Simulation summary

With DFT (PBEsol), we obtain for Ba3SrAg4S6 (space group Cm) a computed E<sub>g</sub> of 1.33 eV.
Calculations on trigonal BaMgAu<sub>2</sub>Al<sub>2</sub> (space group #164) with DFT-LDA yield a DOS near E<sub>F</sub> (about ±0.2 eV) of 0.454 states/eV per atom.
Calculations on CrVO4-type gallium phosphate (space group #63) with r2SCAN meta-GGA yield a Debye temperature from elastic wave velocities of 658.8 K.
With DFT (PBEsol), we obtain for monoclinic Na<sub>2</sub>Li<sub>2</sub>TiO<sub>4</sub> (space group #12) a Hill-averaged shear modulus G<sub>H</sub> of 50.65 GPa, a VRH Young's modulus of 125.4 GPa, a ν<sub>H</sub> of 0.237, a longitudinal sound velocity v<sub>l</sub> (polycrystalline) of 7.117 km/s and a transverse sound velocity v<sub>t</sub> of the polycrystalline aggregate of 4.176 km/s.